At the r²SCAN with HSE06 band edges level, Ni at an interstitial site (Ni_i) in zincblende AlP (remark: a lower state may be missing; less sure for a partly filled d or f shell; a charge may not be stable) shows a (+/2+) CTL above the VBM of 0.09 eV and a (+/2+) CTL below the CBM of 2.19 eV.
At the r²SCAN+rVV10 level, the removal of one surface atom as Cu(g) on F-covered Cu(110) at a coverage of 22.3 F atoms/nm², starting from the clean surface (surface area of 0.72 nm² per cell) (remark: not checked against measurements; a rebuilt layer, which a real surface needn't reach; an upper bound) shows a lowest removal energy found among the sites, with any ligands supplied by the surface of 4.22 eV.